Simulation summary

monoclinic SrCeI4 (100) surface (C2/c), 4.2 Å film by r²SCAN -> CBM depth below vacuum 3.33 eV
orthorhombic cobalt phosphoselenide (CoPSe) (Pca2_1), (100)-oriented surface, 11.0 Å film by r²SCAN+rVV10 -> CBM depth below vacuum 4.93 eV
tetragonal KTaN2 (110) surface (I-42d), 6.1 Å film by r²SCAN+rVV10 -> CBM depth below vacuum 2.56 eV
LuTeH (P-6m2), (11-20) surface, 5.8 Å film by r²SCAN -> CBM depth below vacuum 3.37 eV
monoclinic BaAg2SnS2Se2 (100) surface (C2), 4.1 Å film by mBEEF -> CBM depth below vacuum 3.80 eV
orthorhombic CsRbTlSb (010) surface (Imm2), 12.4 Å film by optB88-vdW -> CBM depth below vacuum 1.98 eV
monoclinic scandium niobate (ScNbO4) (C2/c), (010)-oriented surface, 5.2 Å film by WC (remark: doubtful: the cells may differ in a second way, such as a distortion that only some of them made, so their differences needn't come from the stated change) -> CBM depth below vacuum 2.82 eV
TiSiO4 (P-421m), (001) surface, 17.1 Å film by LDA -> CBM depth below vacuum 3.93 eV
orthorhombic LiSrBi (100) surface (Pnma), 16.2 Å film by HSE06 -> CBM depth below vacuum 3.06 eV
Ga3N2P (Imm2), (100) surface, 10.2 Å film by LDA -> CBM depth below vacuum 4.28 eV
CdI2 (P-3m1), sheet, 4 layers by HISS+SOC -> CBM depth below vacuum 3.65 eV
β-magnesium silicide (311) surface, 11.4 Å film by LDA -> CBM depth below vacuum 3.77 eV